Calculated properties

Crystal, Space group, Theory, Θ_D (elastic) [K]
LaPdZn2Si, "Imm2, No. 44", DFT (PBEsol), 283.3